crystal; symmetry; method; result; lab value
α-Ga2O3; -; PBE; "density 6.188 g/cm³; mean distance to the nearest neighbour 1.952 Å; lattice constant a 5.058 Å; lattice constant c 13.62 Å; mean distance from Ga to its 6 nearest neighbours 2.028 Å"; density 6.44 g/cm³ (α, X-ray density), a = 4.982, c = 13.439 Å (corundum)
L12 Pd3Au; Pm-3m; PBE; "density 13.42 g/cm³; mean distance to the nearest neighbour 2.826 Å; lattice constant a 3.997 Å; mean distance from Pd to its 12 nearest neighbours 2.826 Å; mean distance from Au to its 12 nearest neighbours 2.826 Å"; -
Mg2CdZn3O6; Pmmm, #47; PBEsol; "density 6.106 g/cm³; mean distance to the nearest neighbour 2.117 Å; lattice constant a 3.055 Å; lattice constant b 4.382 Å; lattice constant c 9.205 Å; mean distance from Mg to its 6 nearest neighbours 2.177 Å"; -
SiGeS4O12; P-1, #2; r2SCAN; "density 3.080 g/cm³; mean distance to the nearest neighbour 1.578 Å; lattice constant a 4.830 Å; lattice constant b 6.646 Å; lattice constant c 7.071 Å; mean distance from Ge to its 6 nearest neighbours 1.885 Å"; -
AgBiCrMoO8; I-4, #82; PBEsol; "density 6.452 g/cm³; mean distance to the nearest neighbour 1.836 Å; lattice constant a 5.138 Å; lattice constant c 11.56 Å; mean distance from Cr to its 4 nearest neighbours 1.664 Å; mean distance from Mo to its 4 nearest neighbours 1.772 Å"; -
Ti2VFe3; P-3m1, #164; PBEsol; "density 7.236 g/cm³; mean distance to the nearest neighbour 2.473 Å; lattice constant a 4.080 Å; lattice constant c 5.001 Å; mean distance from Ti to its 8 nearest neighbours 2.503 Å; mean distance from V to its 8 nearest neighbours 2.493 Å"; -
Al3Ga2AsSb4; Cm, #8; r2SCAN; "density 4.652 g/cm³; mean distance to the nearest neighbour 2.586 Å; lattice constant a 14.22 Å; lattice constant b 4.300 Å; lattice constant c 10.50 Å; β of the conventional cell 119.6 °"; -
BaPbN2C2S2Cl2; Pm, #6; rev-vdW-DF2; "density 4.061 g/cm³; mean distance to the nearest neighbour 1.975 Å; lattice constant a 5.797 Å; lattice constant b 4.460 Å; lattice constant c 8.539 Å; β of the conventional cell 100.2 °"; -
Ca6SnGeO2; P4/mmm, #123; PBEsol; "density 3.657 g/cm³; mean distance to the nearest neighbour 2.554 Å; lattice constant a 6.682 Å; lattice constant c 4.717 Å; mean distance from Ca to its 2 nearest neighbours 2.361 Å"; -
ZrTiSi2O8; P1, #1; PBE; "density 2.046 g/cm³; mean distance to the nearest neighbour 1.692 Å; lattice constant a 5.690 Å; lattice constant b 5.690 Å; lattice constant c 9.355 Å; mean distance from Ti to its 4 nearest neighbours 1.819 Å"; -
Mo3NiB3; Cmcm; PBEsol; "density 8.888 g/cm³; mean distance to the nearest neighbour 2.079 Å; lattice constant a 3.167 Å; lattice constant b 8.372 Å; lattice constant c 10.68 Å; mean distance from Ni to its 4 nearest neighbours 2.067 Å"; -
Zr4Nb2SiCN4; Cm; PBEsol; "density 6.608 g/cm³; mean distance to the nearest neighbour 2.194 Å; lattice constant a 10.82 Å; lattice constant b 6.010 Å; lattice constant c 5.807 Å; β of the conventional cell 120.6 °"; -
Pt6Se5STe6; P31m, #157; r2SCAN+D3(BJ); "density 9.800 g/cm³; mean distance to the nearest neighbour 2.590 Å; lattice constant a 6.736 Å; lattice constant c 10.19 Å; mean distance from S to its 3 nearest neighbours 2.469 Å; mean distance from Se to its 3 nearest neighbours 2.559 Å"; -
Pt4Bi7Sb; R3, #146; r2SCAN; "density 12.84 g/cm³; mean distance to the nearest neighbour 2.762 Å; lattice constant a 9.468 Å; lattice constant c 11.82 Å; mean distance from Bi to its 4 nearest neighbours 2.850 Å; mean distance from Sb to its 4 nearest neighbours 2.773 Å"; -
AlGaSb2; P-4m2, #115; PBE; "density 4.687 g/cm³; mean distance to the nearest neighbour 2.695 Å; mean distance from Ga to its 4 nearest neighbours 2.694 Å; mean distance from Al to its 4 nearest neighbours 2.696 Å"; -
Ca2SnPBr3; P4/mmm; r2SCAN; "density 3.765 g/cm³; mean distance to the nearest neighbour 2.939 Å; lattice constant a 5.941 Å; lattice constant c 5.867 Å; mean distance from Ca to its 6 nearest neighbours 2.958 Å"; -
Mg4Sn3SiN8; P3m1, #156; PBEsol; "density 4.689 g/cm³; mean distance to the nearest neighbour 1.941 Å; lattice constant a 6.674 Å; lattice constant c 5.449 Å; mean distance from Si to its nearest neighbour 1.670 Å; mean distance from Sn to its nearest neighbour 1.987 Å"; -
Na4ZrSnSe6; P1, #1; PBEsol; "density 4.390 g/cm³; mean distance to the nearest neighbour 2.706 Å; lattice constant a 5.883 Å; lattice constant b 6.901 Å; lattice constant c 8.515 Å; mean distance from Sn to its 4 nearest neighbours 2.633 Å"; -
NiPd2Sb4; Cm, #8; PBEsol; "density 8.875 g/cm³; mean distance to the nearest neighbour 2.653 Å; lattice constant a 12.68 Å; lattice constant b 4.083 Å; lattice constant c 5.741 Å; β of the conventional cell 107.2 °"; -
BaCaHfZrO6; I-4, #82; r2SCAN; "density 6.533 g/cm³; mean distance to the nearest neighbour 2.187 Å; lattice constant a 5.752 Å; lattice constant c 8.344 Å; mean distance from Zr to its 6 nearest neighbours 2.101 Å; mean distance from Hf to its 6 nearest neighbours 2.077 Å"; -
Mg8S3O5; C2; LDA; "density 2.486 g/cm³; mean distance to the nearest neighbour 2.043 Å; lattice constant a 11.07 Å; lattice constant b 8.257 Å; lattice constant c 6.962 Å; β of the conventional cell 128.9 °"; -
Bi2InSbTe4Se2; Cm, #8; PBE+D3(BJ); "density 7.184 g/cm³; mean distance to the nearest neighbour 2.918 Å; lattice constant a 19.75 Å; lattice constant b 4.257 Å; lattice constant c 7.351 Å; β of the conventional cell 98.24 °"; -
TaWO4; Pmmm, #47; r2SCAN; "density 10.36 g/cm³; mean distance to the nearest neighbour 1.991 Å; lattice constant a 2.774 Å; lattice constant b 7.035 Å; lattice constant c 7.041 Å; mean distance from W to its 6 nearest neighbours 2.037 Å"; -
In2NbVO6; R-3, #148; PBEsol; "density 6.737 g/cm³; mean distance to the nearest neighbour 2.043 Å; lattice constant a 5.573 Å; lattice constant c 12.91 Å; mean distance from V to its 6 nearest neighbours 1.974 Å; mean distance from Nb to its 6 nearest neighbours 2.018 Å"; -